Calculated properties

r²SCAN+SOC run on Y2Au2SiGe (space group Cm) (remark: doubtful: it includes the strain energy of another functional's geometry) finished: formation energy referenced to the P63mc phases of YAuSi and YAuGe = 4.879 meV/atom